Simulation summary

[one-shot HSE06 on r2SCAN+rVV10 orbitals and geometries] unsupported 6-cation-layer (001) slab cleaved from ferroelectric o-ZrO₂ (Pca21), polar axis c, 1×2 cell, with 2 × (OH⁻ added on the positive face and H⁺ added on the negative face), doped with 1 Ge for Zr per 53 Å² cell, dopants in the outermost cation layer at the polarization's positive face (remark: the same calculation in r2SCAN+rVV10 missed its lab check): segregation energy from the film's middle (negative if favorable) = -1.046 eV per Ge
[LDA on r2SCAN+rVV10 geometries] unsupported 6-cation-layer Hf₀.₅Zr₀.₅O₂ (101) slab cleaved from the tetragonal P42/nmc phase, indexed on a 3.6 × 3.6 × 5.2 Å cell, Hf and Zr in alternate planes, bare, doped with 1 Ge for Hf per 45 Å² cell, dopants in the second cation layer (remark: the same calculation in r2SCAN+rVV10 missed its lab check): segregation energy from the film's middle (negative if favorable) = 0.069 eV per Ge